DFT results

r²SCAN+rVV10 predicts that monoclinic GaCs3P2 (#14) has a mean Bader basin volume (Cs) of 39.9 Å³, a mean Bader basin volume (Ga) of 18.8 Å³ and a mean Bader basin volume (P) of 41.2 Å³.